DFT results

| Formula | Symmetry | Functional | Result |
|---|---|---|---|
| Hf2TaNi | P4/mmm | r2SCAN meta-GGA | ρλ along the worst axis 22.2 ×10⁻¹⁶ Ω m² |
| NiAu intermetallic | No. 129 | r2SCAN meta-GGA | ρλ along the worst axis 12.2 ×10⁻¹⁶ Ω m² |
| NiAu2ScO6 (nickel gold scandium oxide) | No. 15 | r2SCAN+U | ρλ along the worst axis 76.8 ×10⁻¹⁶ Ω m²; charge-current spin polarization Pj 100 % |
| Ti4ZnBi | Cmmm | r2SCAN meta-GGA | ρλ along the worst axis 30.0 ×10⁻¹⁶ Ω m² |
| Ni9Cu2Zn intermetallic | No. 123 | r2SCAN meta-GGA | ρλ along the worst axis 7.94 ×10⁻¹⁶ Ω m²; charge-current spin polarization Pj 39 % |
| Ca2MgRh3 | P63/mmc | r2SCAN meta-GGA | ρλ along the worst axis 62.8 ×10⁻¹⁶ Ω m² |
| Hf2RhGa2 intermetallic | No. 12 | r2SCAN meta-GGA | ρλ along the worst axis 32.9 ×10⁻¹⁶ Ω m² |
| YZn10Ga2 intermetallic | No. 69 | r2SCAN meta-GGA | ρλ along the worst axis 17.6 ×10⁻¹⁶ Ω m² |
| La5CuGa4 intermetallic | No. 123 | r2SCAN meta-GGA | ρλ along the worst axis 31.9 ×10⁻¹⁶ Ω m² |
| LaPdZn11 intermetallic | No. 12 | r2SCAN meta-GGA | ρλ along the worst axis 17.6 ×10⁻¹⁶ Ω m² |
| Sc2Ru5InSi2 (scandium ruthenium indium silicide) | No. 127 | r2SCAN meta-GGA | ρλ along the worst axis 30.9 ×10⁻¹⁶ Ω m² |
| La2AuZn3Ge4 (lanthanum gold zinc germanide) | No. 115 | r2SCAN meta-GGA | ρλ along the worst axis 87.8 ×10⁻¹⁶ Ω m² |
| LaCuZn11 intermetallic | No. 12 | r2SCAN meta-GGA | ρλ along the worst axis 20.4 ×10⁻¹⁶ Ω m² |
| TbPtGe2 (terbium platinum germanide) | No. 71 | r2SCAN meta-GGA | ρλ along the worst axis 44.4 ×10⁻¹⁶ Ω m² |
| Li2MgHg3 | P4/mmm | r2SCAN meta-GGA | ρλ along the worst axis 11.0 ×10⁻¹⁶ Ω m² |
| Sc2IrCuGa4 intermetallic | No. 38 | r2SCAN meta-GGA | ρλ along the worst axis 29.2 ×10⁻¹⁶ Ω m² |
| Sr2MgCu3Ga4 intermetallic | No. 115 | r2SCAN meta-GGA | ρλ along the worst axis 19.9 ×10⁻¹⁶ Ω m² |
| La3AlGe (lanthanum aluminum germanide) | No. 69 | r2SCAN meta-GGA | ρλ along the worst axis 61.1 ×10⁻¹⁶ Ω m² |
| Ba6RhPtAg2 intermetallic | No. 14 | r2SCAN meta-GGA | ρλ along the worst axis 54.5 ×10⁻¹⁶ Ω m² |
| YZnGa intermetallic | No. 194 | r2SCAN meta-GGA | ρλ along the worst axis 34.3 ×10⁻¹⁶ Ω m² |
| VGa intermetallic | No. 11 | r2SCAN meta-GGA | ρλ along the worst axis 126 ×10⁻¹⁶ Ω m² |
| HfV4Mn5 intermetallic | No. 123 | r2SCAN meta-GGA | ρλ along the worst axis 38.2 ×10⁻¹⁶ Ω m²; charge-current spin polarization Pj 51 % |
| SrSc5Al3 intermetallic | No. 193 | r2SCAN meta-GGA | ρλ along the worst axis 41.0 ×10⁻¹⁶ Ω m²; charge-current spin polarization Pj 13 % |
| InGa14Sn intermetallic | No. 38 | r2SCAN meta-GGA | ρλ along the worst axis 14.3 ×10⁻¹⁶ Ω m² |